First-principles data

Within r²SCAN+rVV10, EtOH adsorbed on amorphous Si3N4 with 4.3 F and 4.3 NH per nm² (coverage 0.86 per nm², intact) (remark: one small patch, and a learned potential made the glass; the surface is metastable, as it has a lower form) is found to have a shortest bond from adsorbate O to surface Si of 1.99 Å, a shortest hydrogen bond (O-H···N, from the adsorbate's H to the acceptor) of 1.84 Å, a largest change in C-O bond length on adsorption of 0.032 Å and a largest change in O-H bond length on adsorption of 0.032 Å.
Within rev-vdW-DF2, OH on the Si-terminated PtSi(011) surface (axes b < a < c) with a precoverage of 7.6 O per nm² (1.58 nm² cell) (remark: the surface itself rearranges; the layer rearranges into a lower form than its reference; may include a further rebuilding of the surface) is found to have a shortest bond from adsorbate O to surface Si of 1.62 Å and a O-H bond length within the adsorbate of 0.99 Å.